## Ti2AlN (titanium aluminum nitride) (P63/mmc, #194), V_Ti–Cl complex, Cl adjacent to 3 Ti, after one Al hops from its regular site into the Ti vacancy
RPBE on rescaled r²SCAN geometries results
remark: not checked against measurements
interstitial Cl–vacancy binding energy without zero-point correction (positive = attractive): 2.40 eV
Eb(Cl–vacancy) for interstitial Cl (positive = bound, incl. r²SCAN ZPE): 2.41 eV

## isolated system of one neutral iron atom and one neutral yttrium atom, lowest-energy state found, zero impact parameter, as a function of c.m. collision energy
scalar-relativistic CCSD(T) results
remark: not checked against measurements; less sure, as one determinant describes the pair poorly
minimum approach distance at an energy of 10 eV: 1.412 angstrom

## reaction Sc(Me-amd)Cp2(g) + 5/2 [AlI3]2(g) + 6 H2(g) → Al3Sc(s) + 2 AlCp(g) + CH3NCCH2(g) + HCN(g) + 15 HI(g), Me-amd: N,N'-dimethylacetamidinate
CCSD(T) with measured sublimation enthalpies and rev-vdW-DF2's formation energy of the solid results
ΔH_298K for the reaction: 24.15 eV

## amorphous Ga-Zn oxide (Ga:Zn = 5:1), O atom (neighbours Ga at 1.84 Å (which has 4 O), Zn at 1.87 Å (4 O), Ga at 1.91 Å (3 O); 2.93 Å from the defect) at an O vacancy holding one H (charge 0; as H on metal; the missing O was bonded to 3 Ga; nearest metals Ga at 2.0 Å, Ga at 2.0 Å, Ga at 2.1 Å, Ga at 3.2 Å and Ga at 3.4 Å)
LAK on r²SCAN geometries results
remark: a learned potential made the glass; it may ionize in a larger cell; this form is never the stable one in HSE06
atomic s spin population ρs in the PAW sphere: 0.016 electrons
on-site p spin magnetisation within the PAW radius: 0.041 electrons

## amorphous multicomponent oxide with In, Ga and Zn cations in a mole ratio of 2:1:2, metal atom (of those within 4 Å) whose 1s level changes most at an O vacancy (charge +2)
HSE06 ΔSCF on r²SCAN geometries results
remark: not checked against measurements; a learned potential made the glass; without the cell's charged background, about 0.2 eV higher per unit of positive charge; some sites include a lasting rearrangement of the glass
mean Zn 2p core-level binding-energy shift over the 3 sites bonded to 3 O (relative to the Zn mean in the defect-free film): 1.00 eV
mean Zn 2p core-level binding-energy shift over the 9 sites bonded to 4 O (relative to the Zn mean in the defect-free film): 0.12 eV

## ScAl intermetallic (Pm-3m, #221), V_Sc–S complex
PBEsol on rescaled r²SCAN geometries results
remark: not checked against measurements
log10 of the vacancy concentration per host atom required to trap 50% of the S at 100 °C: -12.8
log10 of the vacancy concentration per host atom required to trap 50% of the S at 400 °C: -7.7
log10 of the vacancy concentration per host atom required to trap 50% of the S at 800 °C: -5.4

## Si3N4/GaN (polar faces), Ga atom (bonded to 3 N at 1.97 to 2.07 Å and 1 Ga at 2.76 Å; 1.8 Å from the defect's centre; 4.1 Å into the GaN from the interface at the N face (000-1) of GaN) at an N vacancy (charge -1; 3.3 Å into the GaN from the interface at the N face (000-1) of GaN) in a stack
HSE06 ΔSCF results
remark: atoms' shifts narrowly missed their lab check; one small model of the interface
ΔEB(Ga 2p) with respect to the mean EB inside the GaN without the defect: -0.60 eV

## Cl on O's site in amorphous InGaZnO4 (cooled at 270 K/ps), mean over sites
DD-PBE0 results
remark: a learned potential made the glass; not checked against measurements
Fermi level, counted upwards from the conduction band minimum, at which the ion takes two electrons and parts into a neutral O vacancy and a distant ion (charge +1): 0.01 eV